{"formula": "Ga dangling bond (backed by three N) with added F near the interface of SiO2 on the polar faces of GaN", "case": "0.6 Å into the GaN from interface 1, the Ga face, (0001), of GaN against SiO2", "xc": "hybrid DFT (HSE06)", "remark": "one site in one model; the site was built around H, so may be tight; a lower structure may be missing; not checked against measurements", "binding energy (positive if bound) relative to interstitial F 4.9 Å into the GaN (Fermi level at mid-gap of GaN) [eV]": 3.66, "binding energy (positive if bound) relative to interstitial F 4.9 Å into the GaN (Fermi level at the CBM of GaN) [eV]": 3.38}